DFT results

With DFT-PBEsol, we obtain for Co3PdNi6 (P21/m) a density of states within about 0.4 eV of the Fermi level of 1.214 states/eV per atom, a spin polarisation near the Fermi level of -64.45 % and a largest spin moment on one atom of 1.783 μB. With rVV10, we obtain for a neutral Se-on-Te antisite (site 1 of 2) in Te₃Se₄ (C2/m, monoclinic) (35-atom cell) a density of states within about 0.4 eV of the Fermi level of 0.270 states/eV per atom. Calculations on a neutral Li-on-Co antisite in spinel LiCo₂O₄ (28-atom cell) with r2SCAN+rVV10 yield a density of states within about 0.4 eV of the Fermi level of 0.274 states/eV per atom, a spin polarisation near the Fermi level of -80.40 %, a net spin moment of the cell of 5.999 μB and a largest spin moment on one atom of 0.789 μB. Calculations on a neutral Hf-on-Ti antisite (next to 1 Hf, 6 In and 5 Ti) in Hf₂Ti₄In₃ (C2/m, monoclinic) (27-atom cell) with HISS yield a density of states within about 0.4 eV of the Fermi level of 0.490 states/eV per atom. With DFT-PBEsol, we obtain for a neutral Ir-on-Sc antisite in Sc₂IrInO₈ (Cmmm, orthorhombic) (24-atom cell) a density of states within about 0.4 eV of the Fermi level of 0.490 states/eV per atom. With LDA+U, we obtain for Zr substituting for Bi in NiPtBi2O8 (P2/m) (1 in 4) a density of states within about 0.4 eV of the Fermi level of 0.363 states/eV per atom, a spin polarisation near the Fermi level of 5.80 %, a net spin moment of the cell of 4.104 μB and a largest spin moment on one atom of 1.722 μB. Calculations on P substituting for Bi (9-fold site) in La7Bi3N2 (I4/mmm) (1 in 6) with DFT-PBEsol yield a density of states within about 0.4 eV of the Fermi level of 0.779 states/eV per atom. With DFT-PBEsol, we obtain for Li replacing Zn (9-fold site) in Ba₂Zn₂Al (C2/m, monoclinic) (1 in 12) a density of states within about 0.4 eV of the Fermi level of 0.791 states/eV per atom. Calculations on PdNi₃GeSi₃ (R3, rhombohedral) with rev-vdW-DF2 yield a density of states within about 0.4 eV of the Fermi level of 0.402 states/eV per atom. With DFT-PBEsol, we obtain for Ni replacing Pd (site 4 of 4) in YPd₉In₂ (P4/mmm, tetragonal) (1 in 18) a density of states within about 0.4 eV of the Fermi level of 0.763 states/eV per atom, a spin polarisation near the Fermi level of -6.67 %, a net spin moment of the cell of 0.595 μB and a largest spin moment on one atom of 0.314 μB. Calculations on a neutral Pt vacancy (site 3 of 4) in Hf₂Pt₉Ga (P4/mmm, tetragonal) (24-atom cell) with DFT-PBEsol yield a density of states within about 0.4 eV of the Fermi level of 0.398 states/eV per atom. With r2SCAN+rVV10, we obtain for a neutral Mn-on-Ru antisite in MnRu₂As (P4/mmm, tetragonal) (32-atom cell) a density of states within about 0.4 eV of the Fermi level of 0.557 states/eV per atom, a spin polarisation near the Fermi level of 52.11 %, a net spin moment of the cell of 34.33 μB and a largest spin moment on one atom of 3.714 μB. With r2SCAN+SOC, we obtain for Bi replacing As in ordered ScAs₀.₂₅Sb₀.₇₅ (Cmmm, orthorhombic) (1 in 4) a density of states within about 0.4 eV of the Fermi level of 0.174 states/eV per atom. With DFT-PBEsol, we obtain for C replacing N (site 8 of 8) in Ta₂W₅MoN₈ (P1, triclinic) (1 in 16) a density of states within about 0.4 eV of the Fermi level of 0.425 states/eV per atom. With hybrid DFT (HSE06), we obtain for Pd replacing Nb in A15 Nb₃Pt (Pm-3n, cubic) (1 in 24) a density of states within about 0.4 eV of the Fermi level of 0.722 states/eV per atom. Calculations on VNi₃Se₄ (P-43m, cubic) with optB88-vdW yield a density of states within about 0.4 eV of the Fermi level of 0.875 states/eV per atom. With r2SCAN+SOC, we obtain for Sr₂AuAl₇ (P4mm, tetragonal) a density of states within about 0.4 eV of the Fermi level of 0.280 states/eV per atom. Calculations on Pb substituting for Zr in ZrNb2CN2 (P-3m1) (1 in 4) with DFT-PBEsol yield a density of states within about 0.4 eV of the Fermi level of 0.346 states/eV per atom. Calculations on Fe2P-type Pt₂Ge with DFT-PBEsol yield a density of states within about 0.4 eV of the Fermi level of 0.234 states/eV per atom, a shear modulus (Hill average) of 41.51 GPa, a Young's modulus (Hill average) of 116.7 GPa, an elastic constant C11 of 253.3 GPa, an elastic constant C12 of 193.1 GPa and an elastic constant C13 of 190.6 GPa. With DFT (LDA), we obtain for Ir replacing Co (next to 2 B) in Co₂₁Ga₂B₆ (Fm-3m, cubic) (1 in 21) a density of states within about 0.4 eV of the Fermi level of 1.318 states/eV per atom, a spin polarisation near the Fermi level of -13.08 % and a largest spin moment on one atom of 0.947 μB. Calculations on Pb replacing vanadium in A15 V₃Ge (Pm-3n, cubic) (1 in 24) with hybrid DFT (HSE06) yield a density of states within about 0.4 eV of the Fermi level of 0.521 states/eV per atom. Calculations on Pd replacing Cu (site 2 of 5) in Ag₄Cu₅ (Cm, monoclinic) (1 in 20) with hybrid DFT (HSE06) yield a density of states within about 0.4 eV of the Fermi level of 0.242 states/eV per atom. With hybrid DFT (HSE06), we obtain for a neutral native S interstitial in CoNi₅S₈ (I-4m2, tetragonal) (28-atom cell) a density of states within about 0.4 eV of the Fermi level of 0.359 states/eV per atom. With DFT (r2SCAN), we obtain for CuGe (P6₃/mmc, hexagonal) a density of states within about 0.4 eV of the Fermi level of 0.312 states/eV per atom. Calculations on a neutral B-on-P antisite in BaIr₂BP (I4mm, tetragonal) (25-atom cell) with HSE12 yield a density of states within about 0.4 eV of the Fermi level of 0.156 states/eV per atom. With HSEsol, we obtain for La₃Rh₂In₂Ga (Amm2, orthorhombic) a density of states within about 0.4 eV of the Fermi level of 0.579 states/eV per atom and an energy of mixing from La3Rh2In3 and La3Rh2Ga3 in the P-62m structure of -2.050 meV/atom. Calculations on a neutral Ni-on-Co antisite (next to 4 Fe and 8 Ni) in Fe₄Co₂Pt₅Ni₅ (Amm2, orthorhombic) (32-atom cell) with DFT (r2SCAN) yield a density of states within about 0.4 eV of the Fermi level of 0.594 states/eV per atom, a spin polarisation near the Fermi level of -47.45 %, a net spin moment of the cell of 43.03 μB and a largest spin moment on one atom of 3.367 μB. Calculations on Al₄N₂PSb (Amm2, orthorhombic) with DFT (LDA) yield a density of states within about 0.4 eV of the Fermi level of 0.210 states/eV per atom. With DFT (r2SCAN), we obtain for a neutral Ga-on-Ti antisite in TiZnGa (P-6m2) (36-atom cell) a density of states within about 0.4 eV of the Fermi level of 0.434 states/eV per atom. Calculations on neutral interstitial B in Ta₄CuTe₄Se₄ (I-4m2, tetragonal) (26-atom cell) with r2SCAN+D3(BJ)-ATM+SOC yield a density of states within about 0.4 eV of the Fermi level of 0.359 states/eV per atom. Calculations on Ti₂AgCu₃ (P3m1, trigonal) with optPBE-vdW yield a density of states within about 0.4 eV of the Fermi level of 0.760 states/eV per atom. Calculations on D022 VPt₃ with DFT (r2SCAN) yield a density of states within about 0.4 eV of the Fermi level of 0.853 states/eV per atom, a spin polarisation near the Fermi level of 36.78 % and a largest spin moment on one atom of 1.350 μB. In the lab, VPt3 (phase not stated) shows an ordered moment of 1 μB (for V, 1.7 K, atomically ordered).